{"formula": "largely disordered Pb3Cd on amorphous Al2O3 with 2 O/nm² between them", "xc": "r2SCAN with HSE06 band edges", "remark": "a learned potential made the glass; doubtful", "Schottky barrier to the valence band [eV]": 3.466}
{"formula": "crystalline Nb3W on top of Al2O3", "xc": "r2SCAN with HSE06 band edges", "remark": "a learned potential made the glass; doubtful", "Schottky barrier to the valence band [eV]": 4.39}
{"formula": "CoTi on top of ZrO2", "xc": "r2SCAN with HSE06 band edges", "remark": "a learned potential made the glass; doubtful", "Schottky barrier to the valence band [eV]": 4.044}
{"formula": "crystalline MoW on amorphous Al2O3", "xc": "r2SCAN with HSE06 band edges", "remark": "a learned potential made the glass; doubtful", "Schottky barrier to the valence band [eV]": 4.10}